Compound & Space group & System & Functional & Theoretical energy gap [eV] \\
\hline
SrGeTe2 & R-3m & on the lattice of CaGeTe2 & rSCAN & 1.80 \\
Si4 Ti3 Zr1 & #8 & +1% uniaxial strain along [100] & HSE06 & 0.00 \\
SrPb3Se4 & Cmmm & on the lattice of SrPb3S4 & RS-DDH & 0.73 \\
O6 Pb1 Sr1 Te1 & #149 & +3% shear strain between [0001] and [11-20] & HSE06 & 3.36 \\
TlIn3H4Se4 & P1 & on the lattice of TlIn3H4S4 & HSE06+D3(BJ) & 2.51 \\
Cu5Ni & P4/mmm & - & r2SCAN & 0.00 \\
Mo3 S6 Sn1 Te2 & #156 & - & BEEF-vdW & 0.00 \\
Al2 Mg6 Sr1 & #123 & - & HSE06 & 0.00 \\